Simulation summary

## monoclinic AlGa<sub>3</sub>As<sub>2</sub>P<sub>2</sub> in Cm, monoclinic
PBE+D4 results
V/N: 22 Å³ per atom

## rhombohedral Hg<sub>5</sub>S<sub>3</sub>Te<sub>2</sub> in R3m, rhombohedral
DFT (PBE) results
V/N: 31 Å³ per atom